Within transition-state theory on r2SCAN+rVV10, SiH4 adsorbed on amorphous Si3N4 with 4.3 NH2 and 4.3 NH per nm² (1.16 nm² cell, gas at 10 Pa) (remark: not checked against measurements; one patch of a glass that a learned potential made; the slab has a lower form) is found to have a log10 θ_mol,eq (fractional, non-reactive) at 250 °C of -7.6. The exchange of a solute Mg atom with a neighboring W vacancy in W in Im-3m, No. 229 (hop length 2.74 Å, hop vector (0.5, 0.5, 0.5) in units of the lattice vectors a, b, c) was studied in LAK + a wind-force scattering model (remark: the same calculation in r2SCAN missed its lab check; the calculated sign isn't robust; its sign is often wrong in transition metals), where its electromigration wind-force coefficient K, Z*_wind × ρ, with j parallel to the jump vector (negative = force in the direction of electron flow) equals -9 μΩ cm. polar orthorhombic (Pca21) HfO2 with Ce on 18.8% of the cation sites (0 GPa, one Hf26Ce6O64 quasirandom supercell, lowest of the unconstrained ferroelectric switching paths found, 32 formula units) was studied in HSE06 on r2SCAN+rVV10 geometries (remark: not checked against measurements; the saddle is unconfirmed), where its switching barrier Eb equals 30.6 meV per formula unit. Within RPBE, a regular In-O bond near the interface of amorphous SiO2 on amorphous InGaZnO4 (1.8 Å into the amorphous InGaZnO4 from interface 1, total charge 0, reaction: In-O + H2 → In-H + H-O) (remark: one path at one site in one model; not checked against measurements) is found to have an initial-state energy relative to the isolated neutral site and gas-phase H2 of 1.25 eV, a ΔETS vs. neutral site + H2(g) of 1.53 eV and an energy of the final state with respect to the neutral site plus free H2 of 1.48 eV. Within HSE06, vanadium (V, which isn't a vacancy) on Si's site in α-quartz SiO2 in P3221 (charge -1, spin 1, about C2 symmetry, nucleus: O with 2 Si at 1.60 to 1.63 Å, 4.1 Å from the atom with the most spin, mean of 2 alike) is found to have a ¹⁷O isotropic hyperfine coupling constant of -0.55 MHz, an anisotropic ¹⁷O hyperfine coupling constant b (A∥ = a + 2b) of -0.19 MHz, a ¹⁷O quadrupole coupling constant of -5.13 MHz, an asymmetry of the EFG tensor of 0.31 and a N↑ − N↓ in the atom's Voronoi cell of 0.001 electrons. Within r2SCAN-D4//ωB97X-D3(BJ), the gas-phase dissociative electron attachment e⁻ + Cu(nacnac)(PH3) → Cu(PH3) + nacnac⁻ (nacnac: N,N'-dimethyl-2,4-pentanediiminato) (remark: not checked against measurements) is found to have a thermodynamic threshold energy at 0 K of 2.60 eV. gaseous SiCl2(NHtBu) (name: (tert-butylamido)dichlorosilicon) was studied in ωB97X-D3(BJ), where its Si Hirshfeld charge equals 0.29 e, its minimum Hirshfeld charge on a single Cl atom equals -0.14 e, its Hirshfeld charge of the most positive chlorine atom equals -0.13 e, its Hirshfeld charge on the tert-butylamido ligand equals -0.02 e, its net Hirshfeld spin population at the Si site equals 0.65 and its lowest Hirshfeld spin population on a single Cl atom equals 0.09. The removal of one surface atom as PtI(g) on I-adsorbed Pt(111) (θ = 7.5 I/nm², initially adsorbate-free surface) (in-plane supercell area: 0.80 nm2) was studied in r2SCAN+rVV10 (remark: not checked against measurements; a rebuilt layer, which a real surface needn't reach; an upper bound), where its energy of removal at the most favourable site found, using surface ligands where any are needed equals 5.05 eV. Within r2SCAN with semicore states, a Zn atom (bonded to 4 O at 1.90 to 2.08 Å) in InGaZnO4 (amorphous, quench rate = 270 K/ps) (defect-free quenched configuration #6) (remark: such values missed their lab check; a learned potential made the glass; the sign means little, as η is near 1) is found to have a C_Q(⁶⁷Zn) of 29.3 MHz. the reaction Ru(PhEt)(chd)* → Ru(cyclo[CH2CHCHCHCHCH])(PhEt)* + H* on Ru(0001) precovered with 5.0 H per nm² (1.59 nm² cell, PhEt: ethylbenzene, chd: 1,3-cyclohexadiene) was studied in r2SCAN+rVV10//rev-vdW-DF2 (remark: the same calculation in rev-vdW-DF2 missed its lab check on clean surfaces' barriers; the search may have missed a lower arrangement of the layer), where its transition-state energy relative to the adsorbed reactant equals 1.33 eV and its transition-state destabilization relative to the clean surface, both energies referenced to the gas (positive = less stable) equals 0.08 eV. Within r2SCAN+rVV10, the reaction Si-O + HCl → Si-Cl + H-O of one molecule with one Si-O bond in porous organosilicate glass (SiCOH) with a CH3:Si ratio of 2:3 (Si27C18O45H54 model) (single site chosen for a low-energy transition state: bond length 1.63 Å, Si under attack with 3 O and 1 C neighbors, departing O with 2 Si neighbors and a bond angle of 144°) (remark: the glass is a bond-switching model; rough, as the saddle's unstable mode wasn't resolved) is found to have a zero-point vibrational energy (ZPVE) correction to the saddle-point energy relative to the free molecule and the gas-free glass of 0.12 eV. Within optB88-vdW//r2SCAN+rVV10, the reaction SiMe3(NMe2) → SiMe3* + NMe2* (with further changes of bonds; SiMe3(NMe2) = (dimethylamino)trimethylsilane) on (-111) facet of monoclinic HfO2 bearing 2.3 terminal and 2.3 bridging hydroxyl (OH) groups per square nanometer (1.31 nm² periodic slab model) (remark: r2SCAN+rVV10 missed its lab check on barriers; a lower path may exist) is found to have a barrier height measured from the adsorbed state of 1.22 eV and a TS energy relative to separated reactants of 0.01 eV.